Computed values

Calculations on NaMo2O4 (space group P21/m) with r2SCAN+rVV10 yield an energy relative to competing phases of -19 meV atom⁻¹.
With r2SCAN+U, we obtain for rhombohedral BaLaCoPdO6 (space group R-3, no. 148) an energy relative to competing phases of 35 meV atom⁻¹.
With r²SCAN, we obtain for RbV2HSe2 (space group P4/mmm) an energy relative to competing phases of -92 meV atom⁻¹.
Calculations on tetragonal ZrCoGaAl4 (space group P4/mmm, no. 123) with r²SCAN yield an energy relative to competing phases of 4 meV atom⁻¹ and a density of states at the Fermi energy of 0.28 per eV per atom.
Calculations on monoclinic Pd3S4Br2 (space group C2/m, no. 12) with optB86b-vdW yield an energy relative to competing phases of 25 meV atom⁻¹.
Calculations on tetragonal YRe4B4 (space group P4_2/n, no. 86) with GGA-PBE yield an energy relative to competing phases of 46 meV atom⁻¹.
Calculations on orthorhombic Ag2AuCl4 (space group Cmmm, no. 65) with r2SCAN+rVV10 yield an energy relative to competing phases of 40 meV atom⁻¹.
Calculations on SrCa2SiH2 (space group Pnma) with r²SCAN yield an energy relative to competing phases of 33 meV atom⁻¹.